Calculated properties

LDA predicts that a neutral Te vacancy defect (Vac$_{\mathrm{Te}}$) (6-fold site) in Te$_2$Se (space group R3m) (48-atom host supercell, Te-rich regime) (remark: doubtful: it includes the strain energy of another functional's geometry) has a formation energy of 0.95 eV.
r2SCAN+rVV10+SOC gives Pb_Al (site 3 of 3) in tetragonal Al₂GaInP₄ (space group P4̄m2, no. 115) (substitution level 1/8) (remark: doubtful) a substitution energy of 2.79 eV.
r2SCAN gives Ir$_6$Al$_2$B (iridium aluminum boride) (space group Fm$\bar{3}$m) a density of states within about 0.2 eV of the Fermi level of 0.516 states/eV per atom.
PBEsol gives Fe$_2$Nb$_2$O$_7$ (iron niobium oxide) (space group C2/m) a largest spin moment on one atom of 3.408 μB.
HSE06 predicts that RaCuB2O5 (space group C2) has a calculated gap between filled and empty levels of 3.840 eV and a largest spin moment on one atom of 0.739 μB.
r2SCAN predicts that the (1 1 0) Ca$_2$Ge$_3$O$_8$ surface (space group C2/m) (film 10.3 angstroms in thickness) has a surface energy of 0.99 J/m².
HSE06+D3(BJ) predicts that HfSe3 (space group P21/m) has a volume of 22.2 Å³ per atom.
r2SCAN gives Cd substituting for Si (Cd$_{\mathrm{Si}}$) in ThSi2-type yttrium disilicide (space group I4$_1$/amd) (substituted fraction x = 1/20) a substitution energy of 0.03 eV.
PBEsol gives a (11$\bar{2}$0) slab of lanthanum fluoroselenide (LaSeF) (space group P6$_3$/mmc) (film 6.3 angstroms in thickness) an electron affinity of 2.81 eV.
rev-vdW-DF2 predicts that a neutral S vacancy defect (Vac$_{\mathrm{S}}$) (site 3 of 3) in Pb$_4$SnS$_5$ (lead tin sulfide) (space group C2/m) (supercell size: 30 atoms, reference: pure elements) (remark: doubtful: it includes the strain energy of another functional's geometry) has a formation energy of 2.16 eV.
B3LYP gives Rb$_2$PuCl$_6$ (rubidium plutonium chloride) (space group P$\bar{3}$m1) (remark: doubtful) a calculated widest gap near the Fermi level of 3.135 eV.
PBEsol predicts that Ta2Nb5 (space group R-3m) has a density of states within about 0.2 eV of the Fermi level of 1.401 states/eV per atom.